Formula & Theory & Δ$_r$H(298 K) [kJ mol⁻¹] & Gibbs free energy of reaction at 100 °C and 1 bar [kJ mol⁻¹] & Gibbs free energy of reaction at 200 °C and 1 bar [kJ mol⁻¹] & Gibbs free energy of reaction at 300 °C and 1 bar [kJ mol⁻¹] & Gibbs free energy of reaction at 400 °C and 1 bar [kJ mol⁻¹] \\
\hline
abstraction reaction SiH$_3$N(CH$_3$)$_2$ + Br → SiH$_3$N(CH$_2$)(CH$_3$) + HBr in the gas phase & ωB97M-V//ωB97X-D3(BJ) & 23.1 & 9.8 & 6.0 & 1.9 & -2.2 \\